Task: estimate the r2SCAN-D4/SMD//B3LYP-D4 result for the solution-phase reaction H2O + SiCl(OH)2(NHSiH3) → SiH3(NH2) + SiCl(OH)3 (solvent: water) (undissociated solutes at 1 mol L⁻¹ in pure water, no explicit solvent molecules) (remark: checked against only a few measurements).
Answer: Δ_rG(25 °C) -37.3 kJ/mol

Q: What does r2SCAN-D4/SMD//B3LYP-D4 give for the solution-phase reaction Si(CH3)(OSiH3)3 + NH2OH → Si(CH3)(ONH2)(OSiH3)2 + SiH3(OH) (solvent: water) (undissociated solutes at 1 mol L⁻¹ in pure water, no explicit solvent molecules) (remark: checked against only a few measurements)?
A: The Δ_rG(25 °C) is 15.5 kJ/mol.